Computed values

| compound | space group | system | method | remark | result |
|---|---|---|---|---|---|
| α-cristobalite SiO2(101) with 4.9 single silanols per nm² | - | band of the O-H stretch of OH bonded to Ru and Si (one mode per cell) at the reacting site after the step O-H* + Ru(EtCp)(dmpd) → O-Ru(EtCp)* + Hdmpd (dmpd = 2,4-dimethylpentadienyl), 1.6 nm² cell | rev-vdW-DF2 | such values missed their lab check in r2SCAN+rVV10; the product may have lower forms | harm. freq. 3670 1/cm |
| (0001)-oriented β-Si3N4 with 6.0 NH2 and 6.0 NH surface species per nm² | - | band of the N-H stretch of hydrogen-bonded NH2 bonded to two Si (the lower in wavenumber of 2 such; one mode per cell) at the reacting site before the step N-MoF5* + N2H4 → N-MoF4(NHNH2)* + HF (earlier: MoF6 binds at N-H and loses F as HF; one surface proton had also moved), A_cell = 1.5 nm² | DFT-PBEsol | such values missed their lab check in r2SCAN+rVV10 | harm. freq. 2591 1/cm |
| 2H-tungsten diselenide | - | pair made of interstitial H and a N-on-Se substitution, 2H polytype, at the measured lattice, charge 0, C3v symmetry, local vibrational mode: the 2nd highest of 5, a bend or wag of H across its bond to N, 2-fold degenerate | RPBE | - | harm. freq. 878 1/cm |
| hydrogen-terminated silicon (100)-(2×1) with one hydrogen atom at each end of every dimer | - | band of the symmetric Al-C stretch of CH3 bonded to Al (mixed with the rock of CH3 bonded to Al; one mode per cell) at the reacting site after the step Si-H* + AlMe3 → Si-AlMe2* + CH4, A_cell = 1.2 nm² | r²SCAN+rVV10 | the product may have lower forms | harm. freq. 582 1/cm |
| beta-gallium oxide | - | pair made of interstitial H and a Fe-on-Ga substitution, charge +1, at a 6-fold site of Ga, Cs symmetry, local vibrational mode: the highest of 3, mainly a stretch of O-H | RPBE at r²SCAN's lattice | rough, as the stretch pulls hard on its neighbours | harm. freq. 2080 1/cm |
| gaseous InOCl | - | name: chlorooxoindium | ωB97X-D3(BJ) | - | harmonic normal-mode frequency no. 1 of 4 counted from the lowest 135 1/cm; harmonic normal-mode frequency no. 2 of 4 counted from the lowest 135 1/cm; harmonic normal-mode frequency no. 3 of 4 counted from the lowest 404 1/cm; harmonic normal-mode frequency no. 4 of 4 counted from the lowest 828 1/cm |
| 4H-silicon carbide | - | pair made of interstitial H and a vanadium-on-Si substitution, 4H polytype, charge +1, C1 but nearly Cs symmetry, local vibrational mode: the 2nd highest of 2 | HSE06 at r²SCAN's lattice | may lie within the host's longitudinal optical band | harm. freq. 971 1/cm |
| germanium (100)-(2×1) surface with one OH group and one hydrogen atom per dimer and the groups lined up on one side of the row | - | band of the bend of GeH bonded to three Ge (2 modes per cell) at the reacting site before the step O-H* + MoO2Cl2 → O-MoO2Cl* + HCl, A_cell = 1.3 nm² | rev-vdW-DF2 | - | harmonic freq. (intensity-weighted avg.) 509 1/cm |
| hydroxylated monoclinic HfO2(-111), with 2.3 terminal OH and 2.3 bridging OH per nm² | - | band of the bend of OH bonded to two Hf (mixed with the Hf-O stretch of OH bonded to two Hf; the 4th highest in wavenumber of 5 such; one mode per cell) at the reacting site after the step O-H* + HfBr4 → O-HfBr3* + HBr, 1.3 nm² cell | DFT-PBEsol | such values missed their lab check in r2SCAN+rVV10; the product may have lower forms; less sure, as it couples to atoms that were held | harm. freq. 597 1/cm |
| amorphous InGaZnO4 with 6.9 OH/nm² | - | band of the bend of OH bonded to In and Zn (the higher in wavenumber of 2 such; one mode per cell), A_cell = 1.2 nm² | rev-vdW-DF2 | such values missed their lab check in r2SCAN+rVV10; one small patch, and a learned potential made the glass | harm. freq. 894 1/cm |
| gaseous CrS3 | - | name: chromium trisulfide | ωB97X-D3(BJ) | - | harmonic normal-mode frequency no. 1 of 6 counted from the lowest 74 1/cm; harmonic normal-mode frequency no. 2 of 6 counted from the lowest 110 1/cm; harmonic normal-mode frequency no. 3 of 6 counted from the lowest 110 1/cm; harmonic normal-mode frequency no. 4 of 6 counted from the lowest 434 1/cm; harmonic normal-mode frequency no. 5 of 6 counted from the lowest 504 1/cm; harmonic normal-mode frequency no. 6 of 6 counted from the lowest 505 1/cm |
| HfZrO4 (HZO) | Pc | pair made of interstitial H and an Y-on-Zr substitution, polar orthorhombic phase, Hf and Zr in alternate (001) planes, charge 0, C1 symmetry, local vibrational mode: the 2nd highest of 3, a bend or wag of H across its bond to O | HSE06 at r²SCAN's lattice | - | harm. freq. 967 1/cm |
| bixbyite indium oxide | - | pair made of a Mo-on-In substitution and a C-on-O substitution, charge +3, C1 symmetry, local vibrational mode: the 2nd highest of 2 | RPBE at r²SCAN's lattice | its lab check passed, but had no case like this | harm. freq. 668 1/cm |
| monoclinic zirconia | - | interstitial N, charge +1, C1 symmetry, local vibrational mode: the only one | HSE06 at r²SCAN's lattice | its lab check passed, but had no case like this | harm. freq. 950 1/cm |
| OH-terminated α-Al2O3(0001) with 15.3 bridging OH nm⁻² | - | band of the O-H stretch of hydrogen-bonded OH bonded to two Al (the 2nd highest in wavenumber of 4 such; 3 modes per cell) at the reacting site before the step O-H* + O-MoF5* → (O)2MoF4* + HF (earlier: MoF6 binds at O-H and loses F as HF), A_cell = 1.4 nm² | rev-vdW-DF2 | such values missed their lab check in r2SCAN+rVV10 | harmonic freq. (intensity-weighted avg.) 3630 1/cm |
| CuAu-type GaInAs2 | - | C-on-As substitution, In and Ga in alternate (001) planes (the real alloy is mostly random), charge -1, C2v symmetry, local vibrational mode: the 3rd highest of 3 | HSE06 at r²SCAN's lattice | - | vibrational wavenumber in the harmonic approximation using a cell with 64 sites and a single k point 514 1/cm |
| (10-10) face of AlN whose topmost Al atoms each carry one NH2 and whose topmost N atoms each carry one H | - | band of the Al-N stretch of NH2 bonded to Al (mixed with the motion of the slab's own bonds; one mode per cell), A_cell = 0.9 nm² | DFT-PBEsol | - | harm. freq. 747 1/cm |
| zincite (zinc oxide) | - | O interstitial, charge 0, C1 but nearly Cs symmetry, local vibrational mode: the 3rd highest of 4, an asymmetric Zn-O-Zn stretch | DFT-r2SCAN | its lab check passed, but had no case like this; may lie within the host's longitudinal optical band | harm. freq. 597 1/cm |
| molybdenite (molybdenum disulfide) | P63/mmc | C-on-S substitution, 2H polytype, at the measured lattice, charge 0, C3v symmetry, local vibrational mode: the highest of 2, 2-fold degenerate | DFT-PBEsol | - | harm. freq. 621 1/cm |
| H/Si0.5Ge0.5(100)-(2×1) with two H per dimer (one on each atom) | - | band of the Ge-H stretch of GeH bonded to Ge and two Si (one mode per cell) at the reacting site after the step Si-H* + Hf(NMe2)4 → Si-Hf(NMe2)3* + HNMe2, A_cell = 1.2 nm² | DFT-PBEsol | one random arrangement of the alloy; the product may have lower forms | harm. freq. 1978 1/cm |
| gaseous NO3⁻ | - | singlet, anion of: the neutral radical of the nitrato ligand | ωB97X-D3(BJ) | - | harmonic normal-mode frequency no. 1 of 6 counted from the lowest 727 1/cm; harmonic normal-mode frequency no. 2 of 6 counted from the lowest 727 1/cm; harmonic normal-mode frequency no. 3 of 6 counted from the lowest 872 1/cm; harmonic normal-mode frequency no. 4 of 6 counted from the lowest 1118 1/cm; harmonic normal-mode frequency no. 5 of 6 counted from the lowest 1447 1/cm; harmonic normal-mode frequency no. 6 of 6 counted from the lowest 1447 1/cm |